Crystal	Symmetry	System	Method	Result
Y3O	P6322	-	DFT-PBEsol	elastic tensor component C33 129.3 GPa; elastic tensor component C44 39.67 GPa; Poisson's ratio from the Hill-averaged bulk and shear moduli 0.263; polycrystalline P-wave velocity 4.826 km/s; polycrystalline transverse sound velocity 2.738 km/s; Debye characteristic temperature from elastic data 321.7 K
MgCd5Se2Te4	P3m1	-	DFT-PBEsol	elastic tensor component C33 72.08 GPa; elastic tensor component C44 11.32 GPa; Poisson's ratio from the Hill-averaged bulk and shear moduli 0.359; polycrystalline P-wave velocity 3.362 km/s; polycrystalline transverse sound velocity 1.575 km/s; Debye characteristic temperature from elastic data 166.8 K
ordered GaSb0.25P0.75	P63mc	-	DFT (r2SCAN)	elastic tensor component C33 178.0 GPa; elastic tensor component C44 40.56 GPa; Poisson's ratio from the Hill-averaged bulk and shear moduli 0.234; H_V (empirical estimate) 7.499 GPa; polycrystalline P-wave velocity 5.561 km/s; polycrystalline transverse sound velocity 3.279 km/s
Nb2V2C3N	R-3m	-	DFT (r2SCAN)	elastic tensor component C33 547.3 GPa; elastic tensor component C44 188.5 GPa; Poisson's ratio from the Hill-averaged bulk and shear moduli 0.248; polycrystalline P-wave velocity 8.927 km/s; polycrystalline transverse sound velocity 5.168 km/s; Debye characteristic temperature from elastic data 792.6 K
LaW2SiGeC	P4mm	-	DFT-PBEsol	elastic tensor component C33 293.6 GPa; elastic tensor component C44 93.99 GPa; Poisson's ratio from the Hill-averaged bulk and shear moduli 0.243; polycrystalline P-wave velocity 5.676 km/s; polycrystalline transverse sound velocity 3.307 km/s; Debye characteristic temperature from elastic data 430.5 K
RhTeBr	P3m1	-	BEEF-vdW	elastic tensor component C33 12.34 GPa; elastic tensor component C44 2.73 GPa; Poisson's ratio from the Hill-averaged bulk and shear moduli 0.280
YTiGe	P4/nmm	-	DFT-PBEsol	elastic tensor component C33 166.1 GPa; elastic tensor component C44 53.94 GPa; Poisson's ratio from the Hill-averaged bulk and shear moduli 0.271; polycrystalline P-wave velocity 5.333 km/s; polycrystalline transverse sound velocity 2.992 km/s; Debye characteristic temperature from elastic data 363.1 K
NaBaLaBr6	P3	-	DFT (r2SCAN)	elastic tensor component C33 43.11 GPa; elastic tensor component C44 19.29 GPa; Poisson's ratio from the Hill-averaged bulk and shear moduli 0.303; polycrystalline P-wave velocity 3.242 km/s; polycrystalline transverse sound velocity 1.724 km/s; Debye characteristic temperature from elastic data 182.7 K
SrRh2Se6	P-31m	-	DFT-PBEsol	elastic tensor component C33 102.4 GPa; elastic tensor component C44 22.29 GPa; Poisson's ratio from the Hill-averaged bulk and shear moduli 0.362; polycrystalline P-wave velocity 4.171 km/s; polycrystalline transverse sound velocity 1.938 km/s; Debye characteristic temperature from elastic data 229.0 K
ZnTaNi2	P4/mmm	-	DFT-PBEsol	elastic tensor component C33 233.4 GPa; elastic tensor component C44 125.7 GPa; Poisson's ratio from the Hill-averaged bulk and shear moduli 0.336; polycrystalline P-wave velocity 4.926 km/s; polycrystalline transverse sound velocity 2.446 km/s; Debye characteristic temperature from elastic data 350.5 K
TaMoSi2C4	P3m1	-	DFT (r2SCAN)	elastic tensor component C33 395.8 GPa; elastic tensor component C44 59.86 GPa; Poisson's ratio from the Hill-averaged bulk and shear moduli 0.309; polycrystalline P-wave velocity 7.173 km/s; polycrystalline transverse sound velocity 3.768 km/s; Debye characteristic temperature from elastic data 548.5 K
Na2CuSnCl6	R3	-	DFT-PBEsol	elastic tensor component C33 49.91 GPa; elastic tensor component C44 13.08 GPa; Poisson's ratio from the Hill-averaged bulk and shear moduli 0.348; polycrystalline P-wave velocity 4.034 km/s; polycrystalline transverse sound velocity 1.947 km/s; Debye characteristic temperature from elastic data 227.7 K
Fr2NiH4	I4/mmm	-	DFT-PBEsol	elastic tensor component C33 27.91 GPa; elastic tensor component C44 5.68 GPa; Poisson's ratio from the Hill-averaged bulk and shear moduli 0.331; polycrystalline P-wave velocity 1.954 km/s; polycrystalline transverse sound velocity 0.983 km/s; Debye characteristic temperature from elastic data 115.4 K
Zn4O3S	I-42m	-	DFT-PBEsol	elastic tensor component C33 142.8 GPa; elastic tensor component C44 56.50 GPa; Poisson's ratio from the Hill-averaged bulk and shear moduli 0.362; polycrystalline P-wave velocity 5.716 km/s; polycrystalline transverse sound velocity 2.654 km/s; Debye characteristic temperature from elastic data 374.8 K
Sc2FeIn4Sn2	I4/mmm	-	DFT (r2SCAN)	elastic tensor component C33 130.7 GPa; elastic tensor component C44 14.43 GPa; Poisson's ratio from the Hill-averaged bulk and shear moduli 0.348
Mg3NbAu4	P4/mmm	-	DFT (r2SCAN)	elastic tensor component C33 135.1 GPa; elastic tensor component C44 73.62 GPa; Poisson's ratio from the Hill-averaged bulk and shear moduli 0.325; polycrystalline P-wave velocity 3.869 km/s; polycrystalline transverse sound velocity 1.972 km/s; Debye characteristic temperature from elastic data 253.9 K
Nb2CoAl3	R-3m	-	N12	elastic tensor component C33 339.2 GPa; elastic tensor component C44 134.0 GPa; Poisson's ratio from the Hill-averaged bulk and shear moduli 0.198; polycrystalline P-wave velocity 7.580 km/s; polycrystalline transverse sound velocity 4.653 km/s; Debye characteristic temperature from elastic data 629.5 K
Ba6MgCu	I4/mmm	-	hybrid DFT (HSE06)	elastic tensor component C33 18.07 GPa; elastic tensor component C44 8.38 GPa; Poisson's ratio from the Hill-averaged bulk and shear moduli 0.214; polycrystalline P-wave velocity 2.409 km/s; polycrystalline transverse sound velocity 1.453 km/s; Debye characteristic temperature from elastic data 128.0 K
Ti2Al2WRu3	P4mm	-	DFT (r2SCAN)	elastic tensor component C33 272.9 GPa; elastic tensor component C44 92.84 GPa; Poisson's ratio from the Hill-averaged bulk and shear moduli 0.324; polycrystalline P-wave velocity 5.969 km/s; polycrystalline transverse sound velocity 3.044 km/s; Debye characteristic temperature from elastic data 418.1 K
CdHg2Zn2Se5	R3m	-	DFT (r2SCAN)	elastic tensor component C33 101.7 GPa; elastic tensor component C44 15.13 GPa; Poisson's ratio from the Hill-averaged bulk and shear moduli 0.352; polycrystalline P-wave velocity 3.474 km/s; polycrystalline transverse sound velocity 1.658 km/s; Debye characteristic temperature from elastic data 186.1 K
Ta7Ru	I4/mmm	-	hybrid DFT (HSE06)	elastic tensor component C33 313.2 GPa; elastic tensor component C44 62.30 GPa; Poisson's ratio from the Hill-averaged bulk and shear moduli 0.359; polycrystalline P-wave velocity 4.364 km/s; polycrystalline transverse sound velocity 2.045 km/s; Debye characteristic temperature from elastic data 264.9 K
ScTi3N4	P63/mmc	lattice parameters set to YTi3N4 values	DFT-PBEsol	elastic tensor component C33 440.7 GPa; elastic tensor component C44 140.6 GPa; Poisson's ratio from the Hill-averaged bulk and shear moduli 0.205; polycrystalline P-wave velocity 9.187 km/s; polycrystalline transverse sound velocity 5.596 km/s; Debye characteristic temperature from elastic data 846.2 K
MgSc2CSn	P4/mmm	-	DFT (r2SCAN)	elastic tensor component C33 187.1 GPa; elastic tensor component C44 83.46 GPa; Poisson's ratio from the Hill-averaged bulk and shear moduli 0.169; polycrystalline P-wave velocity 6.841 km/s; polycrystalline transverse sound velocity 4.317 km/s; Debye characteristic temperature from elastic data 538.5 K
LiAgAlGaS4	I-4	-	hybrid DFT (HSE06)	elastic tensor component C33 73.74 GPa; elastic tensor component C44 33.74 GPa; Poisson's ratio from the Hill-averaged bulk and shear moduli 0.313; polycrystalline P-wave velocity 5.072 km/s; polycrystalline transverse sound velocity 2.648 km/s; Debye characteristic temperature from elastic data 320.9 K
TiZnGa	P63/mmc	-	DFT (r2SCAN)	elastic tensor component C33 202.7 GPa; elastic tensor component C44 95.47 GPa; Poisson's ratio from the Hill-averaged bulk and shear moduli 0.213; polycrystalline P-wave velocity 5.976 km/s; polycrystalline transverse sound velocity 3.607 km/s; Debye characteristic temperature from elastic data 480.8 K
Sc2Rh4CdAl	P4/mmm	lattice parameters set to Sc2Rh4TlAl values	DFT (r2SCAN)	elastic tensor component C33 236.1 GPa; elastic tensor component C44 78.25 GPa; Poisson's ratio from the Hill-averaged bulk and shear moduli 0.295; polycrystalline P-wave velocity 5.455 km/s; polycrystalline transverse sound velocity 2.939 km/s; Debye characteristic temperature from elastic data 389.5 K
SiS2	P42/nmc	-	rVV10	elastic tensor component C33 33.08 GPa; elastic tensor component C44 10.71 GPa; Poisson's ratio from the Hill-averaged bulk and shear moduli 0.267
Pb4Mg2Se5Te	P-3m1	on the lattice of Pb4Cd2Se5Te	DFT (r2SCAN)	elastic tensor component C33 80.60 GPa; elastic tensor component C44 35.15 GPa; Poisson's ratio from the Hill-averaged bulk and shear moduli 0.265; polycrystalline P-wave velocity 3.490 km/s; polycrystalline transverse sound velocity 1.972 km/s; Debye characteristic temperature from elastic data 214.9 K
ordered Sn0.5Ge0.5O2	I-4m2	-	DFT-PBEsol	elastic tensor component C33 229.3 GPa; elastic tensor component C44 56.55 GPa; Poisson's ratio from the Hill-averaged bulk and shear moduli 0.330; polycrystalline P-wave velocity 6.526 km/s; polycrystalline transverse sound velocity 3.287 km/s; Debye characteristic temperature from elastic data 477.3 K
Sc3O	P63/mcm	-	hybrid DFT (HSE06)	elastic tensor component C33 211.2 GPa; elastic tensor component C44 61.27 GPa; Poisson's ratio from the Hill-averaged bulk and shear moduli 0.231; polycrystalline P-wave velocity 6.938 km/s; polycrystalline transverse sound velocity 4.105 km/s; Debye characteristic temperature from elastic data 513.8 K
SbBS	R-3m	-	r2SCAN+rVV10	elastic tensor component C33 68.35 GPa; elastic tensor component C44 12.87 GPa; Poisson's ratio from the Hill-averaged bulk and shear moduli 0.263
ordered WS0.5Se1.5	P3m1	-	GFN1-xTB (tight binding)	elastic tensor component C33 77.17 GPa; elastic tensor component C44 16.85 GPa; Poisson's ratio from the Hill-averaged bulk and shear moduli 0.214